Simulation summary

When GeSi2N4 in Pm ((100)-plane biaxial strain: -2.4%) is calculated with PBE+D3(BJ), the electron effective mass m* is 0.49 m_0.
When Al8C5 in R-3m is calculated with SevenNet-l3i5 (machine-learned potential), the shear modulus (VRH average) is 44.25 GPa, the modulus of elasticity (Hill average) is 118.7 GPa, the C11 is 286.6 GPa, the C12 is 124.6 GPa, the C13 is 58.59 GPa and the C33 is 152.0 GPa.
We ran PBE on TiO2 in P3221 (remark: doubtful) and found that its m_h* (harmonic average over directions) is 1.681 m_0. Experiment gives TiO2 (anatase, I41/amd) a hole mass of 0.8 m_e.
When GeSn4S2Te3 in I4mm (at p = 1 GPa) is calculated with r2SCAN, the dilatation ΔV/V is -2.632 %.